(221) ScB4 surface (P4/mbm, No. 127)
functional: r²SCAN
surface energy: 1.7 J/m^2

CuGa5Te8 (P-42m)
functional: r2SCAN+rVV10
enthalpy of formation: -0.4 eV atom⁻¹